Ba$_{3}$As$_{14}$ [P2$_{1}$/c], Te on the As site, Wyckoff 4e, fractional coordinates (0.39, 0.56, 0.82), defect formation energy minimized over allowed chemical potentials | r2SCAN+rVV10 with HSE06 band edges | formation energy E$_{f}$ of the defect with charge +1 for a Fermi level at the top of the valence band 0.46 eV | formation energy E$_{f}$ of the defect with charge 0 for a Fermi level at the top of the valence band 1.58 eV | formation energy E$_{f}$ of the defect with charge -1 for a Fermi level at the top of the valence band 2.88 eV
MgHgZn$_{2}$Se$_{4}$ [I-42m], Zn monovacancy | r2SCAN+rVV10 with HSE06 band edges (remark: further charges may be stable) | ZPL energy for electron capture by the -1 charge state 1.09 eV | structural relaxation energy after a defect of charge -1 captures an electron 0.45 eV | mean energy of the phonons coupled to electron capture by a center of charge -1 19 meV | Huang–Rhys factor S (lower bound, electron capture, q = -1) 24.2 | classical energy barrier to non-radiative electron capture by the defect in charge state -1 0.22 eV | PL band maximum ħω_max for radiative capture of a CBM electron in charge state -1 0.63 eV